Relaxed structures from a DFT study of these cases:
- an O vacancy with added F near the interface of SiO2 on relaxed Si0.25Ge0.75(001)
- an O vacancy near the interface of SiO2 on relaxed Si0.25Ge0.75(001)

They can include metastable forms and reference structures, such as a clean host or a free molecule. Learned potentials proposed many of the starting structures, and made any amorphous part.

A periodic cell (FGe70H4O71Si66, net moment 1 μB), relaxed in r2SCAN:
212
Lattice="11.2212 0 0 0 11.2212 0 0.0683 0.5976 30.4881" pbc="T T T"
O 10.577 5.56 0.101
O 11.137 0.321 0.355
O 3.573 11.127 0.448
Ge 6.675 1.18 0.506
Ge 1.669 7.424 0.476
O 5.373 9.303 0.459
Si 4.796 4.815 0.716
Si 6.681 6.379 0.718
Si 0.968 1.487 0.828
Si 10.081 10.376 0.824
Si 9.639 4.493 0.893
Si 5.884 8.371 1.712
Si 2.761 0.377 1.827
Ge 5.672 2.939 1.935
Ge 2.905 5.816 1.864
Ge 8.344 0.191 2.031
Ge 0.099 8.646 1.954
Ge 11.049 3.04 2.117
Ge 8.311 5.753 2.319
Ge 4.174 1.607 3.332
Ge 1.458 4.412 3.331
Ge 4.298 7.265 3.278
Ge 7.046 9.823 3.318
Ge 1.58 10.025 3.314
Ge 9.862 7.275 3.415
Ge 9.707 1.598 3.521
Ge 7.015 4.197 3.59
Ge 0.037 0.138 4.744
Si 2.915 8.623 4.741
Ge 5.588 11.309 4.687
Si 2.829 3.012 4.755
Ge 5.569 5.75 4.787
Ge 0.031 5.79 4.773
Si 8.478 8.617 4.818
Si 8.437 2.944 4.99
Ge 1.436 1.601 6.129
Ge 1.472 7.228 6.121
Ge 7.063 7.174 6.136
Ge 6.994 1.491 6.189
Si 4.176 4.369 6.171
Si 9.861 4.386 6.199
Si 4.229 9.976 6.152
Si 9.855 9.984 6.167
Ge 2.845 0.163 7.539
Ge 5.633 8.598 7.534
Ge 0.029 2.989 7.565
Ge 5.587 2.965 7.55
Ge 2.82 5.778 7.56
Ge 8.459 5.772 7.57
Ge 0.027 8.601 7.555
Ge 8.462 11.35 7.577
Ge 4.2 1.583 9.007
Ge 9.84 1.583 8.987
Ge 7.049 4.343 8.975
Ge 1.439 4.365 8.999
Ge 4.222 7.204 8.97
Ge 9.832 7.201 8.999
Ge 1.451 9.982 8.993
Ge 7.051 9.956 8.993
Si 2.841 3.001 10.396
Si 8.469 2.982 10.371
Ge 11.218 5.746 10.396
Ge 5.607 5.759 10.37
Si 2.854 8.595 10.383
Si 8.432 8.591 10.385
Ge 0.024 11.385 10.408
Ge 5.635 11.38 10.396
Ge 1.455 7.163 11.75
Si 9.806 9.966 11.725
Ge 1.458 1.62 11.799
Ge 7.079 1.612 11.768
Si 9.822 4.337 11.769
Si 4.21 4.374 11.761
Ge 7.025 7.187 11.762
Si 4.231 9.971 11.752
Ge 5.652 3.056 13.148
Ge 8.426 5.732 13.13
Ge 11.182 8.551 13.073
Ge 11.239 3.024 13.218
Ge 2.826 5.721 13.202
Ge 5.578 8.577 13.181
Ge 2.903 11.396 13.152
Ge 8.485 11.384 13.152
Ge 1.388 9.959 14.412
Ge 9.832 7.103 14.537
Ge 7.068 9.96 14.538
Ge 4.33 1.628 14.581
Ge 9.831 1.608 14.618
Ge 4.138 7.19 14.64
Ge 1.437 4.367 14.736
Ge 7.01 4.455 14.659
Si 2.652 8.595 15.923
Si 8.507 8.584 15.868
Ge 0.079 11.363 15.933
Si 8.421 3.017 15.979
Ge 5.749 11.382 15.991
Si 2.874 2.894 16.055
Ge 11.216 5.838 16.146
Ge 5.586 5.902 16.119
Ge 3.763 10.375 17.02
Si 2.031 0.868 17.116
Si 10.301 9.533 17.081
Si 7.223 1.548 17.343
Si 7.094 7.406 17.336
Si 0.803 7.859 17.257
Si 4.317 4.283 17.383
Ge 9.946 4.152 17.476
H 11.046 3.075 17.662
F 7.962 6.321 18.145
O 8.436 0.896 18.273
O 6.536 8.438 18.485
H 3.976 10.014 18.486
Si 5.548 2.63 18.552
O 3.461 5.099 18.565
O 9.884 9.924 18.631
O 1.841 0.799 18.776
O 4.355 1.56 18.937
O 0.935 7.798 18.92
Si 9.007 11.066 19.364
O 1.037 5.307 19.577
Si 2.924 1.581 19.696
O 2.307 3.056 19.785
Si 2.477 4.634 19.767
Si 9.489 4.848 19.807
O 10.018 6.416 19.938
O 6.107 3.148 19.983
Si 0.386 6.731 20.003
Si 6.674 9.109 19.958
O 7.696 10.357 20.01
O 9.963 0.602 20.453
O 8.018 4.859 20.489
O 5.214 9.629 20.47
Si 6.63 4.256 21.016
O 7.178 7.995 21.032
O 5.551 5.45 21.086
O 3.168 1.022 21.177
O 2.989 5.064 21.229
O 3.907 7.499 21.297
O 0.775 7.173 21.506
Si 4.409 8.975 21.727
Si 4.193 5.977 21.759
Si 10.549 11.459 21.93
O 3.137 9.848 22.182
O 10.025 9.948 22.152
O 0.939 11.44 22.179
O 6.809 3.501 22.421
Si 2.551 11.355 22.367
Si 6.934 7.983 22.634
O 5.522 8.763 22.914
O 9.895 1.24 23.011
Si 0.528 6.92 23.082
O 6.899 6.471 23.19
O 11.041 5.497 23.38
O 4.214 5.85 23.368
O 8.125 8.695 23.421
Si 9.653 9.151 23.495
O 10.737 7.999 23.701
O 3.085 0.658 23.804
Si 6.563 3.053 23.945
O 1.925 7.029 23.872
O 5.179 2.245 24.101
Si 9.327 1.961 24.338
O 9.836 3.471 24.317
O 7.714 1.999 24.359
Si 3.203 6.321 24.543
Si 10.147 5 24.637
Si 7.189 5.926 24.691
O 6.593 4.419 24.838
O 9.705 10.096 24.768
Si 4.061 1.383 24.882
O 8.794 5.859 24.85
O 2.781 5.016 25.38
O 3.935 7.394 25.495
O 9.832 1.242 25.702
O 3.162 2.432 25.712
O 6.538 6.991 25.74
O 4.739 11.571 25.948
O 10.988 5.114 26.005
Si 10.246 10.93 25.998
O 0.638 10.802 26.127
Si 3.213 3.872 26.424
Si 5.205 7.594 26.477
O 5.241 9.163 26.901
O 4.662 4.185 27.064
Si 4.513 10.585 27.23
O 9.591 10.311 27.345
O 2.909 10.42 27.402
Si 1.433 11.031 27.525
Si 10.738 5.072 27.593
O 2.199 3.852 27.656
O 1.346 1.381 27.85
O 5.021 6.705 27.819
O 9.232 5.577 27.937
O 10.95 3.558 28.172
Si 5.245 5.147 28.22
O 6.808 4.743 28.335
O 0.58 6.105 28.264
Si 1.187 2.873 28.419
Si 10.293 9.757 28.694
O 0.634 10.226 28.682
O 5.046 11.188 28.657
O 10.329 8.158 28.869
Si 8.076 5.426 29.057
Si 0.175 7.086 29.495
H 7.427 2.324 29.748
O 4.523 4.937 29.653
O 7.538 6.827 29.725
O 9.485 10.399 29.931
O 1.571 2.857 29.98
O 8.675 4.474 30.245
Si 5.1 11.35 30.294
H 2.744 9.043 30.437

A periodic cell (FGe70H4O71Si66, net moment 1 μB), relaxed in r2SCAN:
212
Lattice="11.2212 0 0 0 11.2212 0 0.0683 0.5976 30.4881" pbc="T T T"
O 10.58 5.566 0.103
O 11.146 0.315 0.355
O 5.383 9.304 0.444
O 3.582 11.127 0.439
Ge 6.682 1.179 0.495
Ge 1.679 7.425 0.479
Si 4.803 4.824 0.711
Si 6.689 6.387 0.721
Si 0.978 1.484 0.817
Si 10.091 10.372 0.826
Si 9.642 4.496 0.89
Si 5.888 8.378 1.706
Si 2.772 0.376 1.819
Ge 5.678 2.939 1.924
Ge 2.914 5.818 1.867
Ge 8.35 0.19 2.026
Ge 0.108 8.644 1.958
Ge 11.057 3.039 2.107
Ge 8.317 5.753 2.321
Ge 4.182 1.607 3.325
Ge 1.464 4.41 3.327
Ge 4.306 7.269 3.278
Ge 7.051 9.824 3.316
Ge 1.589 10.026 3.312
Ge 9.869 7.274 3.417
Ge 9.715 1.598 3.514
Ge 7.019 4.194 3.584
Ge 0.043 0.137 4.741
Si 2.921 8.623 4.742
Ge 5.593 11.309 4.685
Si 2.834 3.009 4.75
Ge 5.575 5.748 4.785
Ge 0.037 5.787 4.773
Si 8.483 8.616 4.817
Si 8.442 2.942 4.986
Ge 1.442 1.597 6.127
Ge 1.479 7.224 6.12
Ge 7.07 7.17 6.136
Ge 7.001 1.489 6.188
Si 4.182 4.365 6.168
Si 9.866 4.383 6.198
Si 4.236 9.975 6.152
Si 9.861 9.981 6.165
Ge 2.85 0.159 7.54
Ge 5.639 8.593 7.533
Ge 0.034 2.985 7.562
Ge 5.592 2.96 7.55
Ge 2.827 5.773 7.558
Ge 8.466 5.768 7.573
Ge 0.033 8.597 7.555
Ge 8.468 11.344 7.576
Ge 4.207 1.576 9.01
Ge 9.845 1.577 8.985
Ge 7.053 4.338 8.977
Ge 1.445 4.358 8.998
Ge 4.229 7.197 8.97
Ge 9.84 7.196 9.002
Ge 7.058 9.948 8.992
Ge 1.457 9.976 8.995
Si 2.844 2.993 10.398
Si 8.472 2.973 10.37
Ge 11.229 5.739 10.398
Ge 5.611 5.752 10.374
Si 2.863 8.587 10.384
Si 8.437 8.584 10.389
Ge 0.028 11.379 10.408
Ge 5.64 11.368 10.397
Si 9.81 9.963 11.728
Ge 1.464 1.61 11.801
Ge 7.082 1.599 11.769
Si 9.829 4.327 11.764
Si 4.21 4.367 11.766
Ge 1.47 7.154 11.754
Ge 7.029 7.18 11.767
Si 4.24 9.957 11.758
Ge 5.649 3.04 13.145
Ge 8.431 5.718 13.126
Ge 11.193 8.545 13.064
Ge 11.242 3.015 13.217
Ge 2.84 5.716 13.221
Ge 5.584 8.564 13.197
Ge 2.91 11.384 13.154
Ge 8.483 11.371 13.162
Ge 1.399 9.943 14.411
Ge 9.843 7.096 14.517
Ge 4.332 1.615 14.588
Ge 9.835 1.598 14.619
Ge 7.012 4.433 14.645
Ge 7.072 9.942 14.562
Ge 1.44 4.352 14.738
Ge 4.167 7.172 14.677
Si 8.513 8.537 15.876
Si 2.658 8.579 15.931
Ge 0.079 11.348 15.922
Si 8.401 2.995 15.97
Ge 5.747 11.368 16.008
Si 2.873 2.883 16.061
Ge 11.218 5.839 16.129
Ge 5.649 5.866 16.159
Ge 3.753 10.364 17.031
Si 2.017 0.856 17.114
Si 10.295 9.524 17.066
Si 0.794 7.857 17.252
Si 7.213 1.543 17.366
Ge 9.896 4.189 17.427
Si 4.315 4.275 17.392
Si 7.232 7.283 17.402
H 10.982 3.118 17.704
O 8.434 0.9 18.288
O 6.612 8.361 18.506
H 3.964 9.998 18.497
Si 5.51 2.602 18.571
O 3.448 5.111 18.554
O 9.886 9.923 18.614
O 1.802 0.796 18.772
O 4.314 1.515 18.894
O 0.891 7.797 18.916
Si 9.014 11.058 19.365
O 1.006 5.307 19.532
Si 2.896 1.578 19.679
Si 2.448 4.644 19.743
Si 9.362 4.887 19.666
O 2.306 3.063 19.751
O 9.964 6.396 19.882
Si 0.337 6.713 19.979
Si 6.708 9.074 19.957
O 7.709 10.339 20.009
O 5.978 3.081 20.053
O 7.847 4.896 20.21
O 5.237 9.591 20.445
O 9.973 0.588 20.451
F 10.118 3.872 20.635
Si 6.575 4.259 20.965
O 7.21 7.977 21.047
O 5.496 5.444 21.081
O 3.15 1.041 21.165
O 2.931 5.082 21.215
O 3.873 7.503 21.289
O 0.701 7.156 21.485
Si 4.413 8.969 21.706
Si 4.144 5.981 21.751
Si 10.553 11.453 21.931
O 3.159 9.864 22.159
O 10.002 9.952 22.162
O 0.942 11.412 22.175
O 6.901 3.571 22.382
Si 2.555 11.36 22.356
Si 6.932 7.972 22.641
O 5.516 8.748 22.9
O 9.925 1.244 23.015
Si 0.5 6.92 23.07
O 6.894 6.457 23.181
O 11.025 5.499 23.386
O 4.186 5.851 23.359
O 8.11 8.686 23.443
Si 9.635 9.153 23.505
O 10.723 8.003 23.704
O 3.092 0.668 23.791
O 1.91 7.045 23.836
Si 6.586 3.065 23.885
O 5.2 2.246 24.008
O 7.722 2 24.309
Si 9.335 1.962 24.332
O 9.845 3.47 24.346
Si 3.179 6.342 24.531
Si 10.141 5.004 24.647
Si 7.177 5.914 24.684
Si 4.089 1.409 24.839
O 6.582 4.406 24.815
O 9.679 10.095 24.778
O 8.78 5.851 24.861
O 2.751 5.051 25.384
O 3.919 7.417 25.478
O 9.813 1.241 25.705
O 3.208 2.477 25.663
O 6.516 6.982 25.724
O 4.763 11.611 25.924
O 10.99 5.14 26.008
Si 10.234 10.932 25.998
O 0.627 10.799 26.108
Si 3.22 3.901 26.405
Si 5.194 7.614 26.456
O 5.248 9.188 26.858
O 4.664 4.237 27.045
Si 4.524 10.611 27.196
O 9.594 10.316 27.353
O 2.918 10.442 27.355
Si 1.437 11.035 27.496
O 2.215 3.842 27.643
Si 10.746 5.081 27.595
O 1.344 1.385 27.816
O 5.014 6.747 27.814
O 9.243 5.59 27.944
O 10.959 3.563 28.163
Si 5.245 5.187 28.21
O 6.807 4.78 28.324
O 0.597 6.1 28.273
Si 1.195 2.872 28.402
O 5.045 11.193 28.638
Si 10.311 9.759 28.691
O 0.652 10.231 28.665
O 10.351 8.159 28.862
Si 8.081 5.443 29.056
Si 0.188 7.086 29.498
O 4.525 4.966 29.643
H 7.44 2.326 29.741
O 7.549 6.844 29.729
O 9.503 10.391 29.933
O 1.579 2.843 29.963
O 8.672 4.484 30.243
Si 5.106 11.349 30.277
H 2.753 9.045 30.44

A periodic cell (FGe70H4O71Si66, charge +1), relaxed in r2SCAN:
212
Lattice="11.2212 0 0 0 11.2212 0 0.0683 0.5976 30.4881" pbc="T T T"
O 10.614 5.525 0.096
O 11.157 0.311 0.365
O 3.582 11.138 0.437
Ge 6.694 1.167 0.496
Ge 1.691 7.417 0.482
O 5.374 9.306 0.471
Si 4.808 4.821 0.716
Si 6.687 6.39 0.732
Si 0.977 1.491 0.822
Si 10.097 10.372 0.836
Si 9.639 4.487 0.877
Si 5.892 8.375 1.721
Si 2.777 0.383 1.819
Ge 5.692 2.932 1.919
Ge 2.923 5.81 1.875
Ge 8.358 0.183 2.038
Ge 0.121 8.639 1.957
Ge 11.049 3.032 2.115
Ge 8.33 5.752 2.316
Ge 4.203 1.597 3.325
Ge 1.475 4.393 3.327
Ge 4.321 7.253 3.29
Ge 7.071 9.809 3.326
Ge 1.607 10.017 3.31
Ge 9.89 7.261 3.416
Ge 9.73 1.581 3.526
Ge 7.042 4.182 3.578
Ge 0.066 0.121 4.745
Si 2.941 8.614 4.743
Ge 5.613 11.296 4.686
Si 2.856 2.995 4.751
Ge 5.6 5.731 4.787
Ge 0.058 5.773 4.772
Si 8.508 8.598 4.823
Si 8.461 2.93 4.987
Ge 1.472 1.577 6.129
Ge 7.101 7.146 6.142
Ge 1.507 7.206 6.118
Ge 7.028 1.47 6.186
Si 4.21 4.346 6.17
Si 9.895 4.363 6.194
Si 4.264 9.957 6.153
Si 9.891 9.961 6.17
Ge 5.624 2.939 7.55
Ge 5.671 8.575 7.531
Ge 2.883 11.36 7.542
Ge 0.066 2.968 7.559
Ge 8.502 5.739 7.576
Ge 2.858 5.757 7.558
Ge 0.068 8.574 7.556
Ge 8.498 11.327 7.574
Ge 4.249 1.55 9.009
Ge 9.885 1.554 8.98
Ge 1.481 4.336 8.995
Ge 7.095 4.302 8.98
Ge 4.268 7.175 8.969
Ge 9.885 7.163 9
Ge 1.501 9.945 8.995
Ge 7.097 9.925 8.991
Si 8.514 2.934 10.381
Si 2.888 2.972 10.386
Ge 0.055 5.716 10.41
Ge 5.661 5.73 10.363
Si 8.481 8.55 10.374
Si 2.912 8.562 10.393
Ge 5.682 11.341 10.401
Ge 0.069 11.352 10.395
Si 4.265 4.341 11.746
Si 9.862 9.919 11.704
Ge 1.521 1.572 11.778
Ge 7.134 1.551 11.79
Si 9.868 4.3 11.766
Ge 1.524 7.131 11.772
Ge 7.078 7.154 11.761
Si 4.294 9.928 11.77
Ge 5.689 3.015 13.134
Ge 8.475 5.698 13.13
Ge 11.246 8.539 13.07
Ge 0.074 2.968 13.185
Ge 2.94 5.708 13.22
Ge 5.652 8.535 13.207
Ge 8.519 11.264 13.162
Ge 2.959 11.357 13.152
Ge 1.459 9.923 14.43
Ge 9.886 7.092 14.511
Ge 9.919 1.488 14.554
Ge 4.396 1.576 14.576
Ge 7.03 4.428 14.641
Ge 7.145 9.849 14.634
Ge 1.542 4.287 14.677
Ge 4.266 7.15 14.715
Si 8.408 2.866 15.819
Si 2.752 8.58 15.939
Si 2.95 2.844 16.05
Ge 0.181 5.901 16.023
Si 8.576 8.437 15.998
Ge 0.156 11.314 15.967
Ge 5.814 11.343 16.005
Ge 5.701 5.847 16.254
Ge 10.163 4.02 16.923
Si 10.348 9.508 17.134
Ge 3.835 10.365 17.055
Si 2.11 0.85 17.15
Si 0.915 7.878 17.288
Si 7.228 1.551 17.36
Si 4.25 4.3 17.43
Si 7.243 7.268 17.63
H 11.025 3.105 17.807
O 8.454 0.935 18.29
F 9.022 4.648 18.529
O 3.204 5.099 18.471
O 6.531 8.485 18.519
H 4.04 10.02 18.524
Si 5.587 2.731 18.592
O 9.9 9.951 18.661
O 1.948 0.813 18.808
O 1.063 7.711 18.931
O 4.433 1.71 19.168
Si 8.503 6.032 19.306
Si 9.015 11.1 19.386
O 0.723 5.228 19.552
O 9.866 6.818 19.645
Si 2.239 4.671 19.714
Si 2.933 1.656 19.785
O 2.209 3.087 19.829
O 6.448 3.331 19.834
Si 0.244 6.737 19.938
Si 6.638 9.192 19.979
O 7.687 10.411 20.02
O 9.96 0.626 20.483
O 5.187 9.717 20.492
O 7.89 5.337 20.626
Si 6.602 4.416 21.012
O 5.312 5.375 20.986
O 7.132 8.046 21.033
O 2.736 5.25 21.128
O 3.87 7.568 21.241
O 3.102 1.103 21.273
O 0.54 7.128 21.464
Si 4.021 6.026 21.687
Si 4.358 9.03 21.722
Si 10.499 11.464 21.976
O 3.08 9.885 22.173
O 9.954 9.956 22.172
O 0.882 11.439 22.233
O 6.777 3.593 22.372
Si 2.491 11.38 22.422
Si 6.859 8.004 22.642
O 5.458 8.794 22.912
O 9.838 1.245 23.047
O 6.796 6.474 23.143
Si 0.405 6.885 23.057
O 4.086 5.854 23.287
O 10.94 5.458 23.364
O 8.05 8.694 23.438
Si 9.581 9.146 23.512
O 10.638 7.969 23.699
O 1.827 7.013 23.801
O 3.029 0.639 23.867
Si 6.487 3.086 23.885
O 5.107 2.264 24.007
O 7.629 2.027 24.298
Si 9.239 1.957 24.367
O 9.777 3.454 24.397
Si 3.111 6.33 24.497
Si 10.065 4.997 24.648
Si 7.098 5.934 24.656
O 6.484 4.436 24.798
O 8.699 5.849 24.818
O 9.647 10.076 24.788
Si 4.038 1.411 24.879
O 2.728 5.034 25.36
O 3.859 7.412 25.429
O 9.68 1.214 25.735
O 3.152 2.469 25.706
O 6.454 7.014 25.686
O 4.759 11.633 25.947
O 10.929 5.178 25.992
Si 10.168 10.922 26.02
O 0.565 10.847 26.115
Si 3.183 3.908 26.418
Si 5.122 7.62 26.426
O 5.169 9.188 26.837
O 4.631 4.229 27.053
Si 4.485 10.622 27.203
O 2.875 10.495 27.346
O 9.549 10.274 27.367
Si 1.388 11.071 27.499
Si 10.715 5.119 27.585
O 2.173 3.879 27.651
O 1.286 1.417 27.833
O 4.956 6.745 27.779
O 9.215 5.631 27.939
O 10.923 3.604 28.162
Si 5.217 5.196 28.203
O 0.579 6.138 28.242
O 6.785 4.808 28.308
Si 1.153 2.907 28.411
O 5.028 11.17 28.648
Si 10.285 9.755 28.71
O 0.621 10.239 28.66
O 10.331 8.162 28.919
Si 8.057 5.465 29.05
Si 0.191 7.085 29.504
O 4.518 4.984 29.647
H 7.461 2.315 29.746
O 7.528 6.861 29.733
O 9.487 10.408 29.948
O 1.548 2.873 29.97
O 8.655 4.499 30.23
Si 5.104 11.344 30.283
H 2.764 9.038 30.445

A periodic cell (FGe70H4O71Si66, charge +1), relaxed in r2SCAN:
212
Lattice="11.2212 0 0 0 11.2212 0 0.0683 0.5976 30.4881" pbc="T T T"
O 10.586 5.556 0.1
O 11.145 0.31 0.351
O 3.582 11.12 0.44
Ge 6.683 1.17 0.494
Ge 1.68 7.42 0.473
O 5.38 9.295 0.457
Si 4.803 4.814 0.705
Si 6.688 6.376 0.715
Si 0.977 1.48 0.806
Si 10.089 10.367 0.821
Si 9.643 4.488 0.882
Si 5.892 8.365 1.709
Si 2.769 0.374 1.815
Ge 5.679 2.932 1.92
Ge 2.914 5.811 1.86
Ge 8.35 0.184 2.025
Ge 0.109 8.639 1.951
Ge 11.058 3.032 2.1
Ge 8.318 5.746 2.313
Ge 4.183 1.601 3.321
Ge 1.465 4.402 3.32
Ge 4.307 7.258 3.275
Ge 7.056 9.816 3.314
Ge 1.589 10.02 3.306
Ge 9.87 7.267 3.409
Ge 9.718 1.592 3.509
Ge 7.021 4.188 3.579
Ge 0.045 0.131 4.736
Si 2.837 3.003 4.745
Si 2.924 8.618 4.735
Ge 5.595 11.301 4.678
Ge 5.577 5.741 4.78
Ge 0.039 5.78 4.765
Si 8.488 8.608 4.814
Si 8.446 2.937 4.979
Ge 1.445 1.591 6.121
Ge 1.482 7.218 6.111
Ge 7.072 7.164 6.131
Si 4.239 9.968 6.147
Ge 7.005 1.482 6.177
Si 4.184 4.359 6.163
Si 9.869 4.377 6.192
Si 9.865 9.976 6.161
Ge 2.854 0.153 7.533
Ge 5.597 2.954 7.54
Ge 0.038 8.59 7.547
Ge 5.643 8.589 7.527
Ge 0.038 2.979 7.557
Ge 2.828 5.769 7.551
Ge 8.469 5.762 7.566
Ge 8.471 11.341 7.568
Ge 4.212 1.574 9
Ge 9.85 1.571 8.979
Ge 7.059 4.328 8.969
Ge 1.447 4.356 8.992
Ge 4.232 7.192 8.962
Ge 9.842 7.193 8.993
Ge 7.062 9.947 8.986
Ge 1.463 9.969 8.987
Si 2.85 2.991 10.387
Si 8.479 2.966 10.368
Ge 5.616 5.745 10.36
Ge 11.226 5.735 10.391
Si 2.867 8.582 10.378
Si 8.445 8.585 10.38
Ge 0.033 11.371 10.399
Ge 5.645 11.37 10.39
Ge 1.464 7.152 11.745
Ge 7.037 7.175 11.747
Si 4.245 9.959 11.746
Si 9.817 9.958 11.726
Ge 1.47 1.604 11.784
Ge 7.09 1.595 11.772
Si 9.831 4.322 11.763
Si 4.218 4.363 11.754
Ge 5.654 3.042 13.143
Ge 8.431 5.721 13.121
Ge 11.198 8.547 13.072
Ge 2.913 11.383 13.141
Ge 11.249 3.003 13.204
Ge 2.836 5.71 13.196
Ge 5.598 8.561 13.169
Ge 8.496 11.366 13.166
Ge 1.402 9.955 14.411
Ge 9.853 7.077 14.524
Ge 4.344 1.602 14.572
Ge 9.854 1.594 14.623
Ge 4.148 7.191 14.625
Ge 7.082 9.926 14.554
Ge 1.459 4.329 14.717
Ge 7.012 4.447 14.65
Si 2.676 8.596 15.915
Si 8.559 8.556 15.891
Ge 0.099 11.351 15.946
Si 2.891 2.866 16.046
Si 8.405 2.99 15.965
Ge 5.76 11.359 15.992
Ge 0.049 5.834 16.118
Ge 5.56 5.877 16.127
Ge 3.778 10.367 17.036
Si 2.051 0.855 17.133
Si 10.338 9.525 17.117
Si 7.212 1.532 17.344
Si 6.993 7.495 17.286
Si 0.853 7.844 17.258
Ge 9.905 4.201 17.417
Si 4.26 4.283 17.409
H 10.886 3.182 18.01
O 8.433 0.9 18.281
F 7.779 6.311 18.424
O 3.294 5.077 18.518
O 6.512 8.498 18.474
H 3.987 10.008 18.503
Si 5.552 2.651 18.554
O 9.897 9.929 18.654
O 1.862 0.793 18.79
O 1.037 7.724 18.91
O 4.36 1.612 18.999
Si 8.993 5.412 19.277
Si 9.018 11.082 19.379
Si 2.917 1.584 19.735
O 0.885 5.236 19.663
O 9.95 6.621 19.747
O 2.251 3.039 19.843
Si 2.372 4.621 19.776
O 6.266 3.16 19.919
Si 0.346 6.732 19.981
Si 6.663 9.149 19.969
O 7.707 10.371 20.023
O 9.974 0.615 20.464
O 8.123 4.87 20.509
O 5.214 9.67 20.484
Si 6.689 4.254 21.008
O 5.56 5.406 21.026
O 7.163 7.987 20.996
O 3.178 1.003 21.2
O 2.968 5.111 21.182
O 3.959 7.498 21.255
O 0.648 7.185 21.487
Si 4.21 5.97 21.715
Si 4.416 8.976 21.73
Si 10.556 11.46 21.946
O 3.131 9.822 22.189
O 10.03 9.949 22.156
O 0.945 11.431 22.186
O 6.86 3.499 22.402
Si 2.554 11.334 22.387
Si 6.942 7.965 22.613
O 5.539 8.756 22.905
O 9.908 1.245 23.02
O 6.904 6.445 23.143
Si 0.505 6.922 23.079
O 4.233 5.83 23.321
O 11.011 5.505 23.372
O 8.149 8.654 23.382
Si 9.66 9.153 23.503
O 10.768 8.025 23.739
O 3.096 0.629 23.819
O 1.944 6.998 23.787
Si 6.571 3.042 23.928
O 5.186 2.232 24.05
O 9.837 3.47 24.329
O 7.718 1.992 24.352
Si 9.332 1.959 24.352
Si 3.212 6.302 24.496
Si 10.136 5.002 24.641
Si 7.177 5.918 24.664
O 6.577 4.413 24.808
O 8.778 5.856 24.84
O 9.653 10.108 24.766
Si 4.082 1.378 24.872
O 2.79 5.005 25.339
O 3.928 7.389 25.444
O 9.827 1.24 25.714
O 3.183 2.434 25.688
O 6.52 6.995 25.688
O 4.774 11.585 25.942
O 10.987 5.138 25.998
Si 10.229 10.921 26
O 0.621 10.778 26.103
Si 3.217 3.872 26.402
Si 5.191 7.595 26.439
O 5.228 9.161 26.862
O 4.661 4.19 27.05
Si 4.518 10.587 27.211
O 9.583 10.298 27.347
O 2.91 10.437 27.36
Si 1.428 11.027 27.494
O 2.191 3.848 27.623
Si 10.741 5.08 27.589
O 1.327 1.38 27.804
O 5.015 6.709 27.781
O 9.236 5.588 27.931
O 10.947 3.561 28.154
Si 5.245 5.156 28.202
O 6.809 4.756 28.316
O 0.59 6.1 28.264
Si 1.182 2.868 28.39
O 5.046 11.168 28.648
Si 10.301 9.751 28.69
O 0.641 10.225 28.663
O 10.341 8.152 28.867
Si 8.078 5.431 29.047
Si 0.185 7.081 29.494
O 4.527 4.955 29.638
H 7.443 2.317 29.741
O 7.539 6.83 29.72
O 1.574 2.838 29.949
O 9.495 10.389 29.93
O 8.676 4.476 30.234
Si 5.107 11.338 30.284
H 2.755 9.042 30.44
